Within r2SCAN, GB diffusion of Ti in the Σ5 (310)[001] symmetric tilt GB of fcc Rh (remark: this method missed its lab check) is found to have a segregation energy from its most stable site in bulk Rh (negative if bound) of -0.17 eV.